{"compound": "indium gallium oxide (amorphous, 2 In per 1 Ga)", "system": "In atom (bonded to 6 O; 3.08 Å from the defect) at an O vacancy holding one H (charge +1; as H on metal; the missing O was bonded to 1 In and 2 Ga; nearest metals Ga at 2.1 Å, Ga at 2.5 Å, In at 3.1 Å, Ga at 3.2 Å and Ga at 3.6 Å)", "method": "r2SCAN", "remark": "not checked against measurements; a learned potential made the glass; without the cell's charged background, about 0.2 eV higher per unit of positive charge; with the core hole its sign may differ", "initial-state In 1s core-level binding energy shift relative to the In average in the defect-free film [eV]": 0.18, "initial-state In 1s core-level binding energy shift relative to the same atom in the defect-free structure [eV]": 0.05}
{"compound": "BaTiO3", "space_group": "No. 99", "system": "tetragonal perovskite structure, in tension along [100], other stresses relaxed", "method": "HSE06 on r²SCAN geometries", "remark": "in r2SCAN the structure is unstable, or nearly so, even before it's strained; on a coarse k-mesh that may miss the band edges", "energy gap Eg at the strain of maximum r2SCAN stress [eV]": 2.79}
{"compound": "OsSi", "space_group": "No. 221", "system": "(001) surface orientation, [100] transport direction, no grain boundaries, purely diffuse surface scattering", "method": "r²SCAN + a Boltzmann size-effect model", "remark": "not checked against measurements; its bulk resistivity comes from a calculation that missed its lab check", "295 K resistivity of a square nanowire, 5 nm × 5 nm cross-section [μΩ-cm]": 24.4, "295 K resistivity of a square nanowire, 10 nm × 10 nm cross-section [μΩ-cm]": 14.6, "295 K resistivity of a square nanowire, 20 nm × 20 nm cross-section [μΩ-cm]": 9.55}
{"compound": "gaseous 4-CF3C6H4NH2⁺", "system": "doublet, cation of: 4-(trifluoromethyl)aniline", "method": "ωB97X-D3(BJ)", "bond length between N and H [angstrom]": 1.013, "bond length between N and C [angstrom]": 1.325, "r_min(C–C bond) [angstrom]": 1.370, "maximum carbon-carbon bond distance [angstrom]": 1.526, "bond length between C and H [angstrom]": 1.093, "bond length between C and F [angstrom]": 1.340}
{"compound": "annealed fcc Rh(100) surface with 7.8 randomly deposited F atoms per nm²", "system": "average of 2 samples, 116 Å² surface supercell", "method": "r²SCAN + Boltzmann transport", "remark": "this method missed its lab check", "diffuse scattering fraction 1 - p (0 for specular scattering)": 0.866, "resistivity size-effect coefficient per surface, Δρ × t, thick-film limit [μΩ cm nm]": 5.76}
{"compound": "free-standing h-BN monolayer with one B vacancy and one Se atom on its surface", "method": "rev-vdW-DF2 on r²SCAN+rVV10 geometries", "remark": "barely checked against measurements", "E_ads at the preferred site (vs. isolated atom, > 0 if bound) [eV]": 5.98, "energy relative to an adatom on the pristine sheet (at its deepest site) [eV]": -5.31}
{"compound": "SiOCH model surface of methylated a-SiO2 (2.8 Si-CH3/nm², 1.4 OH/nm²)", "system": "reaction RuCpEt(CO)2 → Ru(C5H5)Et(CO)* + CO (RuCpEt(CO)2 = dicarbonyl(cyclopentadienyl)(ethyl)ruthenium) at a full inhibitor layer of (dimethylamino)trimethylsilane (bound by SiMe3(NMe2) + H* → SiC3H9* + C2H7N; 0.7 per nm²), 1.45 nm² supercell", "method": "HSE06-D3(BJ)//r²SCAN+rVV10", "remark": "not checked against measurements; an unconfirmed saddle; one patch of a glass that a learned potential made; the slab may have a lower form", "apparent barrier (transition state vs. separated reactants) [eV]": 1.67, "activation barrier relative to the adsorbed state [eV]": 2.37, "increase in TS energy caused by the inhibitor, relative to the uninhibited surface, each at its best site [eV]": 0.26}
{"compound": "bixbyite-phase Y2O3(111) after hydroxylation, with 3.1 OH/nm² in bridging positions", "system": "surface Y atom (bonded to 5 O, and to O of the adsorbate; 1.3 Å below the adsorbate-free surface's top heavy atom; one of 2 alike) beside the adsorbed product of the step O-H* + MoO2Cl2 → O-MoO2Cl* + HCl, adsorbate coverage of 0.52 per nm²", "method": "r²SCAN ΔSCF on r²SCAN+rVV10 geometries", "remark": "its lab check passed, but had no case like this; the product may have lower forms; less sure for a transition metal in a compound", "binding energy offset of the yttrium 3d5/2 photoemission peak from the substrate's own peak [eV]": 0.19, "Y 3d5/2 core-level shift excluding final-state screening, relative to the same line of the substrate [eV]": 0.14, "Y 3d5/2 final-state shift vs. the substrate line [eV]": 0.05}
{"compound": "the reaction Ta(NH)Br5* → Ta(NH)Br4* + Br* on N-terminated ε-TaN(10-11)", "method": "harmonic transition-state theory on rev-vdW-DF2", "remark": "this method missed its lab check on barriers", "log10(kf/s⁻¹) at 200 °C": 12.0, "log10(kf/s⁻¹) at 300 °C": 12.1, "log10(kf/s⁻¹) at 400 °C": 12.1, "base-10 logarithm of the per-site reverse rate constant in s⁻¹ at 300 °C and unit coverages": -13.9}
{"compound": "amorphous phase of InGaZnO4 (3 K/ps quench)", "system": "Ga atom (bonded to 4 O; 3.53 Å from the defect) at an O vacancy holding one H (charge +1; as H on metal; the missing O was bonded to 2 In and 1 Ga; nearest metals Ga at 1.8 Å, In at 2.0 Å, In at 2.4 Å, Zn at 3.2 Å and Zn at 3.3 Å)", "method": "r2SCAN", "remark": "such values missed their lab check; a learned potential made the glass", "NQCC C_Q for Ga-71 [MHz]": 22.4, "ηQ": 0.34}
{"compound": "bulk NiCl2", "space_group": "R-3m", "system": "etch reaction NiCl2(s) + 2 HBr(g) → NiBr2(g) + 2 HCl(g)", "method": "RPBE//r²SCAN+rVV10", "remark": "only r2SCAN+rVV10 has a lab check's verdict", "net reaction energy per atom removed [eV]": 0.55}
{"compound": "reaction Ru(Me-amd)2(CO)2(g) + 10 H2O(g) → Ru(s) + 6 CO2(g) + 4 HCN(g) + 17 H2(g)", "system": "Me-amd: N,N'-dimethylacetamidinate", "method": "optB88-vdW//rev-vdW-DF2", "remark": "this method missed its lab check, putting depositions too far uphill", "ΔE_rxn (electronic) [eV]": 10.94, "reaction free energy at 200 °C with each gas at 1 bar [eV]": -1.71, "reaction free energy at 300 °C with each gas at 1 bar [eV]": -3.62, "reaction free energy at 400 °C with each gas at 1 bar [eV]": -5.57}
{"compound": "cubic InAs", "space_group": "No. 216", "system": "Al at the In position (Al_In), neutral, defect concentration 1 × 10²⁰ cm⁻³", "method": "HSE06 (partly with r²SCAN force constants) + T-matrix and Boltzmann transport", "remark": "the same calculation in r2SCAN missed its lab check", "lattice thermal conductivity (LTC) at T = 200 K [W/(m K)]": 30.9, "lattice thermal conductivity (LTC) at T = 400 K [W/(m K)]": 15.6, "lattice thermal conductivity (LTC) at T = 600 K [W/(m K)]": 10.0}
{"compound": "reaction CH3O* → HCHO* + H* on Ru/Si-terminated CsCl-type RuSi(110)", "method": "rev-vdW-DF2", "remark": "not checked against measurements", "reaction energy for separately adsorbed reactants and products [eV]": 0.52}
{"compound": "amorphous W5Si3 (a-W5Si3)", "system": "melt-quench model", "method": "PBEsol", "remark": "a learned potential made the glass", "density d [g/cm3]": 14.1, "volume change from the I4/mcm crystal with as many atoms (uncertain by 0.5 points or more) [%]": 4.7}
{"compound": "wurtzite ZnO", "space_group": "No. 186", "system": "Er at the Zn position (Er_Zn)", "method": "HSE06 + a hydrogenic model with r²SCAN's band mass", "remark": "the host's gap may be too narrow; this method missed its lab check; 4f levels left out", "E(+1/0) - E_VBM [eV]": 2.51, "E_CBM - E(+1/0) [eV]": 0.03}
{"compound": "the gas-phase dissociative electron attachment e⁻ + GeCl3(NHtBu) → GeCl3⁻ + NHtBu", "method": "r²SCAN-D4//ωB97X-D3(BJ)", "remark": "not checked against measurements", "thermochemical threshold at 0 K [eV]": -0.64}
{"compound": "indium zinc oxide (amorphous, 1 In per 1 Zn)", "system": "In atom (bonded to 5 O; 3.13 Å from the defect) at an O vacancy (charge 0; the missing O was bonded to 2 In and 1 Zn; nearest metals In at 1.7 Å, Zn at 2.0 Å, In at 2.2 Å, In at 3.1 Å and Zn at 3.8 Å)", "method": "HSE06 on r²SCAN geometries", "remark": "such values missed their lab check, which had only other elements; a learned potential made the glass", "QCC C_Q for In-115 [MHz]": -263}
{"compound": "the aqueous cleavage of the Si-O bond of Si(CH3)(OH)2-OSiH3 (a cluster model of a low-k organosilicate) by acid hydrolysis with H3O⁺", "system": "3 further explicit waters, etchant at 1 mol/L, associative path", "method": "DLPNO-CCSD(T)/CBS//B3LYP-D4 plus ωB97M-V/SMD solvation", "remark": "this method missed its lab check; probably too high, as the hydronium must stay beside the bond", "reactant-complex free energy at 25 °C, referenced to the free reactants [kJ/mol]": 33.5, "G(TS1) − ΣG(isolated reactants) at 25 °C (Si–O bond formation and 2 H transfers) [kJ/mol]": 92.5, "G(adduct intermediate) − G(separated reactants) at 25 °C [kJ/mol]": 90.9, "G_rel of transition state 2 (H transfer and Si–O bond rupture, 25 °C, zero at the isolated reactants) [kJ/mol]": 94.6, "Gibbs free energy change from the separated reactants to the product complex at 25 °C [kJ/mol]": 47.7}
{"compound": "the reaction SiH(CH3)3* → Si(CH3)3* + H* on Co(0001)", "method": "harmonic transition-state theory on r²SCAN+rVV10//rev-vdW-DF2", "remark": "the same calculation in rev-vdW-DF2 missed its lab check on barriers; the path may rise further; it probably has a faster way to split; only an estimate, as no saddle converged", "log10(kf/s⁻¹) at 200 °C": 8.4, "log10(kf/s⁻¹) at 300 °C": 9.0, "log10(kf/s⁻¹) at 400 °C": 9.4, "base-10 logarithm of the per-site reverse rate constant in s⁻¹ at 300 °C and unit coverages": -0.4, "log10 of the reactive sticking coefficient at 300 °C": -2.2}
{"compound": "wurtzite AlN with oxygen substituted on 6.25% of anion sites and a compensating cation-vacancy concentration of 2.08% of cation sites", "system": "(0001) film under -2% biaxial epitaxial strain, Al47N45O3 cell", "method": "PBEsol", "remark": "the same calculation in r2SCAN+rVV10 missed its lab check", "ε∞ perpendicular to c": 4.38, "ε∞,∥": 4.64}
{"compound": "H-covered Si(100)-p(2×1) with all dimers doubly occupied (one H per dimer Si)", "system": "C atom (in C2H2; bonded to H and C, and to Si of the surface; one of 2 alike) of reacted C2H2 (inserted into a surface Si-Si bond), adsorbate coverage of 0.85 per nm²", "method": "r²SCAN on r²SCAN+rVV10 geometries", "remark": "other products may be lower; less sure, as electrons probably drifted into a level that the hole pulls down", "Q_Bader of C (final state, incl. core-hole charge) [e]": -1.46, "core-hole-induced increase in the adsorbate's Bader electron count (overestimates CT)": 0.52}
{"compound": "Ga-doped polar orthorhombic Hf0.5Zr0.5O2 (Pca2₁) with Ga on 6.25% of cation sites and charge-compensating vacancies on 1.56% of O sites", "system": "-3% biaxially strained (001) film, disorder represented by a single Hf15Zr15Ga2O63 SQS, concerted polarization flip, polar and spacer layers exchanging roles", "method": "r2SCAN", "remark": "not checked against measurements", "ΔEsw (switching barrier) [meV per formula unit]": 55.2, "energy offset of the reversed-polarization state from the starting state, without dopant migration [meV per formula unit]": 31.3, "spontaneous polarization Ps (half the switched charge along c) [μC/cm2]": 53.3}
{"compound": "the reaction C6H6* → CHCHCHCHCHCH* on Mo(110)", "method": "harmonic transition-state theory on optB88-vdW//rev-vdW-DF2", "remark": "the same calculation in rev-vdW-DF2 missed its lab check on barriers", "log10(kf/s⁻¹) at 200 °C": 2.1, "log10(kf/s⁻¹) at 300 °C": 4.0, "log10(kf/s⁻¹) at 400 °C": 5.3, "decadic logarithm of the backward rate coefficient in s⁻¹ at 300 °C": 2.3, "log10 of the reactive sticking coefficient at 300 °C": 0.0}